* m-Hf0.5Zr0.5O2 (011) slab in vacuum (P21/c, 8 cation layers), layered Hf/Zr ordering, 3 adsorbed NH3 per face, 38 Å² surface cell: one-shot HSE06 on r2SCAN+rVV10 orbitals and geometries (remark: not checked against measurements; sensitive to the arrangement of H; the k-mesh can miss a band edge) EEA from the bulk CB edge on the high-vacuum-level side of the film -0.26 eV, Eea relative to the bulk conduction-band edge (face with the lower vacuum energy) -0.33 eV